Simulation summary

When CuInSTe (I2$_1$2$_1$2$_1$, #24) is calculated with harmonic phonons in HSE06 (as a correction to r²SCAN's), the HSE06-calculated single-axis √⟨u²⟩ of Te at T = 298 K is 0.1049 Å and the average vibrational frequency of Te (HSE06) is 117 1/cm.